First-principles data

Crystal  System  Method  Remark  Lattice constant a [Å]  Lattice constant b [Å]  Lattice constant c [Å]
HfO$_{2}$:(Al,H) in the polar Pca2₁ phase, 6.25% cation-site Al and 3.12% anion-site H  zero external stress, random alloy modelled by one Hf$_{30}$Al$_{2}$O$_{62}$H$_{2}$ SQS  PBEsol  not checked against measurements  5.228  4.991  5.005